Task: estimate the ωB97X-D3(BJ) result for the transition state (TS) of MoOCl4(g) + cyclo[OSiH2OSiH2OSiH2OSiH2](g) → MoO(OSiH2OSiH2OSiH2OSiH2Cl)Cl3(g) (singlet path; second reactant: a molecular model of a siloxane ring of four Si; surface modeled: silica).
Answer: Mo-Cl distance (breaking bond) 2.63 Å, Mo-Cl Mayer bond order (breaking bond) 0.53, Si-O distance (breaking bond) 1.95 Å, Si-O Mayer bond order (breaking bond) 0.51, Mo-O distance (forming bond) 1.99 Å and Mo-O Mayer bond order (forming bond) 0.56

Task: estimate the ωB97X-D3(BJ) result for the gas-phase protolysis MoOCl4 + (CH3)3CNH2 → MoO((CH3)3CNH)Cl3 + HCl.
Answer: Mo-Cl distance (reacting bond in the first reactant) 2.27 Å, Mo-Cl Mayer bond order (reacting bond in the first reactant) 1.09, Hirshfeld charge on the Mo in the first reactant 0.82 e, H-N distance (reacting bond in the second reactant) 1.02 Å and H-N Mayer bond order (reacting bond in the second reactant) 0.99

Q: What does ωB97X-V give for the TS of the silylation MoCl4(g) + SiH2Cl2(g) → Mo(SiHCl2)Cl3(g) + HCl(g) (on the S = 1 surface)?
A: The Mo-Cl distance (breaking bond) is 2.51 Å, the Mo-Cl Mayer bond order (breaking bond) is 0.69, the H-Si distance (breaking bond) is 1.86 Å, the H-Si Mayer bond order (breaking bond) is 0.24, the Mo-Si distance (forming bond) is 2.70 Å and the Mo-Si Mayer bond order (forming bond) is 0.66.

Task: estimate the ωB97X-D3(BJ) result for the pre-reactive complex for gas-phase ligand exchange between MoCl5 and Al(CH3)3 to form Mo(CH3)Cl4 and Al(CH3)2Cl (2S+1 = 2).
Answer: Mo-Cl distance (bond that the reaction breaks) 2.35 Å, Mo-Cl Mayer bond order (bond that the reaction breaks) 0.90, Al-C distance (bond that the reaction breaks) 1.97 Å, Al-C Mayer bond order (bond that the reaction breaks) 1.03, Mo-C distance (bond that the reaction forms) 3.84 Å and Mo-C Mayer bond order (bond that the reaction forms) 0.00

Q: What does ωB97X-D3(BJ) give for the gas-phase reaction MoOCl4 + HOSiH2OSiH2OH → MoO(OSiH2OSiH2OH)Cl3 + HCl (second reactant: a molecular model of a pair of neighbouring silanols; surface modeled: silica)?
A: The Mo-Cl distance (reacting bond in the first reactant) is 2.27 Å, the Mo-Cl Mayer bond order (reacting bond in the first reactant) is 1.09, the Hirshfeld charge on the Mo in the first reactant is 0.82 e, the H-O distance (shorter reacting bond in the second reactant) is 0.96 Å, the H-O Mayer bond order (shorter reacting bond in the second reactant) is 0.94 and the H-O distance (longer reacting bond in the second reactant) is 0.97 Å.

Q: What does ωB97X-D3(BJ) give for the gas-phase abstraction reaction of H atoms with MoOCl4 to give MoOCl3 and HCl?
A: The Mo-Cl distance (reacting bond in the first reactant) is 2.27 Å, the Mo-Cl Mayer bond order (reacting bond in the first reactant) is 1.09 and the Hirshfeld charge on the Mo in the first reactant is 0.82 e.

Task: estimate the ωB97X-D3(BJ) result for the transition state for protolytic elimination of HCl from MoCl4 + CH3CH(CH3)OH to form Mo(CH3CH(CH3)O)Cl3 in the gas phase (on the S = 1 surface).
Answer: Mo-Cl distance (breaking bond) 2.60 Å, Mo-Cl Mayer bond order (breaking bond) 0.51, H-O distance (breaking bond) 1.33 Å, H-O Mayer bond order (breaking bond) 0.28, Mo-O distance (forming bond) 1.92 Å and Mo-O Mayer bond order (forming bond) 0.77

Task: estimate the ωB97X-D3(BJ) result for gaseous MoCl2(NMe2)⁺ (triplet, cation of: dichloro(dimethylamido)molybdenum).
Answer: Mo-Cl distance (center to ligand) 2.196 Å, Mo-N distance 1.829 Å, Cl-Mo-Cl angle 114 degrees and Cl-Mo-N angle 123 degrees